Simulation summary

Compound  Symmetry  Functional  E_g (r2SCAN+SOC) [eV]
C9H5BrO2  P21  r2SCAN+SOC  3.11
CdNaRbSe₂  P3m1, No. 156  r2SCAN+SOC  1.06
CsTlTe2  I4/mcm  r2SCAN+SOC  0.28
LaTl₅Se₄  C2/m, No. 12  r2SCAN+SOC  0.57
Ba₃Ca₂P₃O₁₂F  P6₃/m, No. 176  r2SCAN+SOC  5.90
NaLi3TiSe4  P-43m  r2SCAN+SOC  2.46
AlBiSe  P2₁/m, No. 11  r2SCAN+SOC  0.31
K₃BN₂  R3̄c, No. 167  r2SCAN+SOC  2.27